Calculated properties

According to r2SCAN, an O atom (bonded to 3 In; 3.45 Å from the defect) at interstitial H (charge -1; as H on metal; nearest metals In at 1.8 Å, In at 1.9 Å, Ga at 3.1 Å, Ga at 3.3 Å and In at 3.3 Å) in amorphous phase of In-Ga-Zn-O with 10:1:1 cation stoichiometry (remark: not checked against measurements; a learned potential made the glass; usually not the lowest form at this charge; includes a lasting rearrangement of the glass; without the cell's charged background, about 0.2 eV higher per unit of positive charge; with the core hole its sign may differ) has an O 1s binding energy shift in the initial-state approximation, relative to the O mean in the pristine film of -0.61 eV and an initial-state O 1s core-level binding energy shift relative to the same atom in the defect-free structure of -0.18 eV.

At the r2SCAN level, an O atom (bonded to 2 In and 1 Ga; 3.39 Å from the defect) at interstitial H (charge -1; as a hydroxyl; nearest metals In at 2.7 Å, In at 2.7 Å, In at 2.9 Å, In at 3.0 Å and Ga at 3.0 Å) in amorphous phase of In-Ga-Zn-O with 3:1:1 cation stoichiometry (remark: not checked against measurements; a learned potential made the glass; metals trap two of the electrons, and in HSE06 such forms are almost never as stable as charge +1; without the cell's charged background, about 0.2 eV higher per unit of positive charge; with the core hole its sign may differ) shows an O 1s binding energy shift in the initial-state approximation, relative to the O mean in the pristine film of 0.10 eV and an initial-state O 1s core-level binding energy shift relative to the same atom in the defect-free structure of 0.04 eV.

At the r2SCAN level, an O atom (bonded to 2 In, 1 Ga and 1 Zn; 2.99 Å from the defect) at an O vacancy holding two H (charge 0; as two H on metals; the missing O was bonded to 2 In and 2 Zn; nearest metals In at 1.9 Å, In at 2.2 Å, Zn at 2.3 Å, Zn at 2.3 Å and Ga at 3.4 Å) in amorphous InGaZnO4 of low density (5.24 g/cm³) (remark: not checked against measurements; a learned potential made the glass; with the core hole its sign may differ) shows an O 1s binding energy shift in the initial-state approximation, relative to the O mean in the pristine film of 0.03 eV and an initial-state O 1s core-level binding energy shift relative to the same atom in the defect-free structure of -0.06 eV.

At the r2SCAN level, an O atom (bonded to 1 In, 2 Ga and 1 Zn; to 2 Ga and 1 Zn without the defect; 2.41 Å from the defect) at interstitial H (charge -1; as H on metal; nearest metals Ga at 1.7 Å, Zn at 1.7 Å, Ga at 2.5 Å, Zn at 2.7 Å and Ga at 3.0 Å) in amorphous phase of In-Ga-Zn-O with 1:2:1 cation stoichiometry (remark: not checked against measurements; a learned potential made the glass; usually not the lowest form at this charge; includes a lasting rearrangement of the glass; without the cell's charged background, about 0.2 eV higher per unit of positive charge; with the core hole its sign may differ) shows an O 1s binding energy shift in the initial-state approximation, relative to the O mean in the pristine film of 0.40 eV and an initial-state O 1s core-level binding energy shift relative to the same atom in the defect-free structure of 0.18 eV.

According to r2SCAN, an O atom (bonded to 2 In and 1 Ga; 2.95 Å from the defect) at interstitial H (charge -1; as a hydroxyl; nearest metals In at 2.3 Å, Zn at 2.4 Å, In at 2.6 Å, In at 2.7 Å and In at 3.4 Å) in amorphous phase of In-Ga-Zn-O with 4:1:1 cation stoichiometry (remark: not checked against measurements; a learned potential made the glass; it may ionize in a larger cell; metals trap two of the electrons, and in HSE06 such forms are almost never as stable as charge +1; includes a lasting rearrangement of the glass; without the cell's charged background, about 0.2 eV higher per unit of positive charge; with the core hole its sign may differ) has an O 1s binding energy shift in the initial-state approximation, relative to the O mean in the pristine film of -0.14 eV and an initial-state O 1s core-level binding energy shift relative to the same atom in the defect-free structure of -0.16 eV.

According to r2SCAN, an O atom (bonded to 3 Ga; 2.42 Å from the defect) at an O vacancy holding one H (charge -1; as H on metal; the missing O was bonded to 3 Ga; nearest metals Ga at 1.3 Å, Ga at 1.6 Å, Ga at 2.6 Å, Ga at 3.5 Å and Ga at 3.5 Å) in amorphous-phase Ga2O3 (remark: not checked against measurements; a learned potential made the glass; metals trap two of the electrons, and in HSE06 such forms are almost never as stable as charge +1; without the cell's charged background, about 0.2 eV higher per unit of positive charge; with the core hole its sign may differ) has an O 1s binding energy shift in the initial-state approximation, relative to the O mean in the pristine film of -0.12 eV and an initial-state O 1s core-level binding energy shift relative to the same atom in the defect-free structure of 0.04 eV.

At the r2SCAN level, an O atom (bonded to 3 In; 2.01 Å from the defect) at interstitial H (charge -1; as a hydroxyl; nearest metals In at 2.6 Å, In at 2.7 Å, In at 3.0 Å, In at 3.0 Å and In at 3.1 Å) in amorphous phase of In-Ga-Zn-O with 3:1:2 cation stoichiometry (remark: not checked against measurements; a learned potential made the glass; the structure isn't a minimum in HSE06; it may ionize in a larger cell; metals trap two of the electrons, and in HSE06 such forms are almost never as stable as charge +1; includes a lasting rearrangement of the glass; without the cell's charged background, about 0.2 eV higher per unit of positive charge; with the core hole its sign may differ) shows an O 1s binding energy shift in the initial-state approximation, relative to the O mean in the pristine film of -0.40 eV and an initial-state O 1s core-level binding energy shift relative to the same atom in the defect-free structure of 0.01 eV.

According to r2SCAN, an O atom (bonded to 2 In, 1 Ga and 1 Zn; 3.38 Å from the defect) at an O vacancy holding one H (charge +1; as H on metal; the missing O was bonded to 3 In; nearest metals In at 2.1 Å, In at 2.2 Å, In at 2.4 Å, In at 3.1 Å and In at 3.2 Å) in amorphous phase of In-Ga-Zn-O with 4:2:3 cation stoichiometry (remark: not checked against measurements; a learned potential made the glass; without the cell's charged background, about 0.2 eV higher per unit of positive charge; with the core hole its sign may differ) has an O 1s binding energy shift in the initial-state approximation, relative to the O mean in the pristine film of -0.07 eV and an initial-state O 1s core-level binding energy shift relative to the same atom in the defect-free structure of 0.17 eV.

According to r2SCAN, an O atom (neighbours Ga at 1.84 Å (which has 4 O), Ga at 1.85 Å (4 O), In at 2.39 Å (4 O); 3.16 Å from the defect) at an O vacancy holding one H (charge -1; as H on metal; the missing O was bonded to 3 In; nearest metals In at 1.6 Å, In at 2.1 Å, Ga at 3.1 Å, In at 3.5 Å and In at 3.6 Å) in indium gallium oxide (amorphous, 1 In per 1 Ga) (remark: not checked against measurements; a learned potential made the glass; it may ionize in a larger cell; metals trap two of the electrons, and in HSE06 such forms are almost never as stable as charge +1; without the cell's charged background, about 0.2 eV higher per unit of positive charge; with the core hole its sign may differ) has an O 1s binding energy shift in the initial-state approximation, relative to the O mean in the pristine film of 0.02 eV and an initial-state O 1s core-level binding energy shift relative to the same atom in the defect-free structure of -0.52 eV.

At the r2SCAN level, an O atom (bonded to 3 Ga; to 3 Ga and 1 Zn without the defect; 2.51 Å from the defect) at an O vacancy holding one H (charge -1; as H on metal; the missing O was bonded to 3 Ga; nearest metals Ga at 1.3 Å, Ga at 2.0 Å, Ga at 2.4 Å, Ga at 3.0 Å and Ga at 3.5 Å) in gallium zinc oxide (amorphous, 5 Ga per 1 Zn) (remark: not checked against measurements; a learned potential made the glass; metals trap two of the electrons, and in HSE06 such forms are almost never as stable as charge +1; without the cell's charged background, about 0.2 eV higher per unit of positive charge; with the core hole its sign may differ) shows an O 1s binding energy shift in the initial-state approximation, relative to the O mean in the pristine film of -0.21 eV and an initial-state O 1s core-level binding energy shift relative to the same atom in the defect-free structure of -0.50 eV.

At the r2SCAN level, an O atom (bonded to 1 In, 1 Ga and 2 Zn; 3.43 Å from the defect) at an O vacancy holding one H (charge +1; as H on metal; the missing O was bonded to 2 Ga and 1 Zn; nearest metals Ga at 1.8 Å, Zn at 2.3 Å, Ga at 2.3 Å, Zn at 3.1 Å and Ga at 3.1 Å) in amorphous phase of In-Ga-Zn-O with 1:3:6 cation stoichiometry (remark: not checked against measurements; a learned potential made the glass; without the cell's charged background, about 0.2 eV higher per unit of positive charge; with the core hole its sign may differ) shows an O 1s binding energy shift in the initial-state approximation, relative to the O mean in the pristine film of 0.37 eV and an initial-state O 1s core-level binding energy shift relative to the same atom in the defect-free structure of 0.01 eV.

At the r2SCAN level, an O atom (bonded to 1 In, 1 Ga and 1 Zn; to 1 In, 1 Ga and 2 Zn without the defect; 3.14 Å from the defect) at interstitial H (charge +1; as a hydroxyl; nearest metals Zn at 2.2 Å, Zn at 2.5 Å, Zn at 2.5 Å, In at 2.7 Å and Zn at 3.1 Å) in amorphous phase of In-Ga-Zn-O with 1:1:2 cation stoichiometry (remark: not checked against measurements; a learned potential made the glass; without the cell's charged background, about 0.2 eV higher per unit of positive charge; with the core hole its sign may differ) shows an O 1s binding energy shift in the initial-state approximation, relative to the O mean in the pristine film of -0.64 eV and an initial-state O 1s core-level binding energy shift relative to the same atom in the defect-free structure of -0.07 eV.